Formula, Space group, System, Method, Remark, Result
LaScPtPdZn4, Amm2, -, PET-OMat-S (machine-learned potential), -, G_VRH 22.16 GPa; VRH-averaged elastic modulus E 60.97 GPa; Voigt-Reuss-Hill Poisson ratio ν_VRH 0.376; polycrystalline longitudinal sound velocity 3.679 km/s; isotropic aggregate VS 1.640 km/s; elastic Debye temperature θD 207.1 K
Pt7Cu5, "P3m1, no. 156", -, BLYP, doubtful: it includes the strain energy of another functional's geometry, enthalpy of formation 0.04 eV per atom
Al2Cu3La, "P6/mmm, no. 191", fixed LaAg3Al2 cell, hybrid DFT (HSE06), -, theoretical band gap 0.00 eV
Zn6Cu3Ta2Hf, "Cmm2, no. 35", -, DFT (PBEsol), -, mean atomic volume 14.3 Å³ per atom
B8 aluminium arsenide, -, uniaxial strain ε = -1% along [0001], hybrid DFT (HSE06), -, "near-Fermi-level density of states (DOS, window half-width ≈ 0.2 eV) 0.130 states/eV per atom; E_strained − E_unstrained 0.630 meV per atom; applied uniaxial stress (σ > 0 for tension) -1.266 GPa"
CdPb4S5, "I4, no. 79", -, LAK, -, enthalpy of formation -0.79 eV per atom
Ga2ZnSeTe3, "P1, no. 1", "P1-ordered, unlike-pair fraction 42%", PET-OMAD-S (machine-learned potential), -, mean atomic volume 28.0 Å³ per atom
Lu3PBi2, "P-3m1, no. 164", -, DFT (PBEsol), -, "near-Fermi-level density of states (DOS, window half-width ≈ 0.2 eV) 0.251 states/eV per atom"
cesium monouranate (Cs2UO4), "I4/mmm, no. 139", biaxially strained by +0.75% in the (001) plane, DFT (r2SCAN), -, static dielectric constant ε0 12.6
CoFeSc4, "P4/mmm, no. 123", -, WC, -, "near-Fermi-level density of states (DOS, window half-width ≈ 0.2 eV) 0.669 states/eV per atom; electron spin polarization in an energy window around EF 9.98 %; max. atomic spin moment ms 0.680 Bohr magnetons"
cesium hexafluoroiodate(V) (CsIF6), "R-3, no. 148", -, DFT (PBEsol), doubtful: two programs disagree under PBEsol, 193 nm extinction coefficient 0.692
3R-tantalum(IV) sulfide, -, biaxially strained by -1% in the (0001) plane, r2SCAN+rVV10, -, "near-Fermi-level density of states (DOS, window half-width ≈ 0.2 eV) 0.723 states/eV per atom; mean Fermi velocity ⟨vF⟩ 2.788 10⁵ m/s"
NiPtBa2S6, "Fm-3m, no. 225", under 3 GPa pressure, hybrid DFT (HSE06), -, "near-Fermi-level density of states (DOS, window half-width ≈ 0.2 eV) 0.641 states/eV per atom"
V2TaHfO6, "R3, no. 146", under 10 GPa pressure, DFT (r2SCAN), -, lattice parameter a 5.073 Å; unit-cell edge length c 14.55 Å; mass density 8.559 g cm⁻³; mean nearest-neighbor separation 2.021 Å; shortest center-to-vertex distance in the V coordination polyhedron 2.040 Å; d_max from V to its first coordination shell 2.105 Å
TlInF6, R-3, on the lattice of BiInF6, DFT (LDA), -, bulk modulus B 47 GPa
RuVCoGa, F-43m, -, DFT (PBEsol), -, enthalpy of formation -0.34 eV per atom
LuPd4, I4/m, -, DFT (PBEsol), -, "near-Fermi-level density of states (DOS, window half-width ≈ 0.2 eV) 0.426 states/eV per atom; G_VRH 53.03 GPa; VRH-averaged elastic modulus E 143.3 GPa; second-order elastic constant C11 231.6 GPa; second-order elastic constant C12 118.0 GPa; second-order elastic constant C13 134.8 GPa"
Tl2IrSbO8, "Cmmm, no. 65", -, DFT (LDA), doubtful: it includes the strain energy of another functional's geometry, enthalpy of formation -1.09 eV per atom
SrGe3Te4, Pm, -, DFT (PBEsol), -, lowest optical-branch frequency at the BZ center (negative for an imaginary mode) 28.93 cm⁻¹; absorption edge at α = 10 μm⁻¹ 0.903 eV; reflectivity at 589 nm 57.43 %; index of refraction n for 589 nm light 3.936; 589 nm extinction coefficient 3.552; index of refraction n for 193 nm light 1.212
C16H14IN3S2, "P1, no. 1", under 4.5 GPa pressure, CHGNet 0.3.0+D3(BJ) (machine-learned potential), -, mean atomic volume 8.4 Å³ per atom
TaMoRu3Co3, P-4m2, -, r2SCAN+rVV10, doubtful: it includes the strain energy of another functional's geometry, enthalpy of formation -0.01 eV per atom
SnMgLi2S4, "I-4, no. 82", -, DFT (LDA), -, mean atomic volume 21.4 Å³ per atom
cubic rubidium cadmium trifluoride, -, -, hybrid DFT (HSE06), -, enthalpy of formation -2.56 eV per atom
Ba2CoNaN, P4/mmm, -, r2SCAN+rVV10, -, enthalpy of formation -0.15 eV per atom